First-principles data

HSE06 predicts that Au5Cu (Cmmm) has a DOS near EF (about ±0.2 eV) of 0.214 states/eV per atom. AM05 gives a (101) slab of Co2Pt3Cu (P4/mmm) (d_slab = 7.8 Å) (remark: doubtful: it includes the strain energy of another functional's geometry) a specific surface energy of 2.49 J/m^2. PBEsol predicts that a Ge_Ga center (site 1 of 3) in Y2AuZn3Ga4 (C222) (site fraction 1/12) has a ΔE_sub of 0.30 eV. HSE06 predicts that a (11-20) slab of BaSrPt2Ga2 (P-3m1) (d_slab = 6.5 Å) (remark: doubtful: it includes the strain energy of another functional's geometry) has a specific surface energy of 0.81 J/m^2. HSE06 predicts that a (311) slab of PtIn2 (Fm-3m) (d_slab = 9.6 Å) (remark: doubtful: it includes the strain energy of another functional's geometry) has a specific surface energy of 1.21 J/m^2. PBEsol predicts that a (001) film of SrMgZn (about 8 Å thick (on the ordered crystal's own axes), with Eu for the outermost Sr) (remark: doubtful) has a DOS near EF (about ±0.2 eV) of 1.171 states/eV per atom and a spin polarisation of the electronic states near the Fermi level of 33.45 %. r2SCAN gives a (001) slab of K5AuI4 (I4/mmm) (d_slab = 17.3 Å) a VBM depth below vacuum of 5.43 eV. r2SCAN gives a Te_Bi center in Cs2Sr2AsBi (P4mm) (site fraction 1/4) a computed widest band gap in the vicinity of the Fermi level of 1.274 eV and a computed energy gap between occupied and unoccupied states of 0.000 eV.